DFT results

compound; space group; system; measured; method; remark; result
Sc2InBN4; Cm, No. 8; -; -; PBEsol; -; shortest distance between two atoms 1.472 Å
cubic diamond (carbon); -; (111)-oriented surface, 12.3 Å film, hydrogen-capped; C (diamond, Fd-3m): band gap = 5.47 eV (undoped); HSE06; -; computed band gap 3.3 eV
GeBiSbTe4; R3m, No. 160; nanosheet, 2 layers; -; HSEsol; doubtful; electron affinity 4.4 eV
Cd3S2Se; P-3m1, No. 164; (11-20)-oriented surface, 7.7 Å film; -; LDA; -; electron affinity 5.2 eV